First-principles data

solid Au(CNtBu)(CF3) (CF3 has SMILES F[C-](F)F) (molecular crystal, space group P21/c, 8 formula units per primitive cell, an ordered model of a disordered crystal) was studied in rev-vdW-DF2, where its lowest zone-center optical phonon frequency equals 14 cm-1. Within rev-vdW-DF2, solid C12H27S3Sb (SMILES CC(C)(C)[S][Sb]([S]C(C)(C)C)[S]C(C)(C)C) (molecular crystal, space group P63, 2 formula units per primitive cell, an ordered model of a disordered crystal) is found to have a lowest zone-center optical phonon frequency of 38 cm-1.